Crystal, Space group, System, Method, Remark, Result
beta-Si3N4, P63/m, "Ti at the Si position next to a N monovacancy, charge -2, spin 1/2, on the N site with 3 Si at a mean 1.74 Å, about Cs symmetry, nucleus: N with 2 Si at 1.67 Å and 1 Ti at 2.01 Å, 2.01 Å from the atom with the most spin, mean of 2 alike", r2SCAN on HSE06 geometries, in a test radical the isotropic part was over 25% off the all-electron value, isotropic hyperfine parameter A_iso of ¹⁴N -2.00 MHz; dipolar hyperfine coupling T of ¹⁴N (A∥ = A_iso + 2T) -0.29 MHz
wurtzite AlN, -, "P at the Al position, charge -1, spin 1/2, about Cs symmetry, nucleus: N with 3 Al at 1.82 to 1.83 Å, 2.52 Å from the atom with the most spin", DD-PBE0 on HSE06 geometries, this charge is never the stable one, isotropic hyperfine parameter A_iso of ¹⁴N 50.0 MHz; dipolar hyperfine coupling T of ¹⁴N (A∥ = A_iso + 2T) 7.88 MHz; ¹⁴N NQCC 0.64 MHz; atomic spin population (Voronoi partitioning) 0.168 electrons
sapphire (Al2O3), -, "N in an interstitial position, charge +2, spin 1/2, about C1 symmetry, nucleus: N with 2 O at 1.33 to 1.37 Å and 1 Al at 1.92 Å, part of the defect and with the most spin", r2SCAN on HSE06 geometries, "a lower, rearranged state exists; in a test radical the isotropic part was over 25% off the all-electron value", isotropic hyperfine parameter A_iso of ¹⁴N 69.5 MHz; dipolar hyperfine coupling T of ¹⁴N (A∥ = A_iso + 2T) 44.1 MHz
Si2N2O, Cmc21, "F at the O position next to a Si monovacancy, charge -1, spin 1, about C1 symmetry, nucleus: N with 2 Si at 1.68 to 1.69 Å, with the most spin", DD-PBE0 on HSE06 geometries, -, isotropic hyperfine parameter A_iso of ¹⁴N 26.0 MHz; dipolar hyperfine coupling T of ¹⁴N (A∥ = A_iso + 2T) 19.0 MHz; ¹⁴N NQCC 5.49 MHz; atomic spin population (Voronoi partitioning) 0.816 electrons
wurtzite GaN, P63mc, "Ni on Ga's site, charge 0, spin 3/2, about C3v symmetry, nucleus: N with 4 Ga at 1.95 to 1.96 Å, 4.9 Å from the atom with the most spin, mean of 6 alike", hybrid DFT (HSE06), -, isotropic hyperfine parameter A_iso of ¹⁴N 0.65 MHz; dipolar hyperfine coupling T of ¹⁴N (A∥ = A_iso + 2T) 0.23 MHz; ¹⁴N NQCC -0.06 MHz; atomic spin population (Voronoi partitioning) 0.010 electrons; PAW-sphere s spin population of the atom 0.001 electrons; net p-electron spin within the atom's projector augmented-wave sphere 0.007 electrons
cubic BN, -, "C at the B position, charge 0, spin 1/2, about C3v symmetry, nucleus: N with 4 B at 1.55 to 1.56 Å, 3.75 Å from the atom with the most spin, mean of 3 alike", hybrid DFT (HSE06), this charge is never the stable one, isotropic hyperfine parameter A_iso of ¹⁴N 5.42 MHz; dipolar hyperfine coupling T of ¹⁴N (A∥ = A_iso + 2T) 0.29 MHz; ¹⁴N NQCC 0.06 MHz; atomic spin population (Voronoi partitioning) 0.005 electrons; PAW-sphere s spin population of the atom 0.002 electrons; net p-electron spin within the atom's projector augmented-wave sphere 0.003 electrons
B4 ZnO, -, "N at the O position next to a Zn monovacancy, charge +1, spin 1, about C1 symmetry, nucleus: N with 1 O at 1.24 Å and 3 Zn at 2.14 to 2.19 Å, part of the defect and with the most spin", r2SCAN on HSE06 geometries, in a test radical the isotropic part was over 25% off the all-electron value, isotropic hyperfine parameter A_iso of ¹⁴N 23.4 MHz; dipolar hyperfine coupling T of ¹⁴N (A∥ = A_iso + 2T) -11.9 MHz
diamond cubic Si, Fd-3m, "substitutional Au atom next to a substitutional N atom, charge 0, spin 1, about C3v symmetry, nucleus: N with 3 Si at 1.85 Å, part of the defect, 2.97 Å from the atom with the most spin", hybrid DFT (HSE06), the ground state is unsure, isotropic hyperfine parameter A_iso of ¹⁴N 0.03 MHz; dipolar hyperfine coupling T of ¹⁴N (A∥ = A_iso + 2T) -0.17 MHz; ¹⁴N NQCC -3.08 MHz; asymmetry of the EFG tensor 0.00; atomic spin population (Voronoi partitioning) 0.013 electrons; net p-electron spin within the atom's projector augmented-wave sphere 0.005 electrons
argutite (GeO2), -, "N at the O position, charge +2, spin 1/2, about C1 symmetry, nucleus: N with 1 O at 1.41 Å and 2 Ge at 1.86 to 2.04 Å, part of the defect and with the most spin", PBEsol on HSE06 geometries, this charge is never the stable one, isotropic hyperfine parameter A_iso of ¹⁴N 29.5 MHz; dipolar hyperfine coupling T of ¹⁴N (A∥ = A_iso + 2T) 36.2 MHz; ¹⁴N NQCC -4.34 MHz; atomic spin population (Voronoi partitioning) 0.674 electrons
monoclinic HfO2, P21/c, "N on O's site next to a vacancy of O, charge 0, spin 1/2, on the O site with 4 Hf at a mean 2.20 Å and the O site with 3 Hf at a mean 2.08 Å, about C1 symmetry, nucleus: N with 4 Hf at 2.08 to 2.20 Å, part of the defect, 4.38 Å from the atom with the most spin", hybrid DFT (HSE06), -, isotropic hyperfine parameter A_iso of ¹⁴N 3.62 MHz; dipolar hyperfine coupling T of ¹⁴N (A∥ = A_iso + 2T) 1.82 MHz; atomic spin population (Voronoi partitioning) 0.060 electrons; PAW-sphere s spin population of the atom 0.001 electrons; net p-electron spin within the atom's projector augmented-wave sphere 0.017 electrons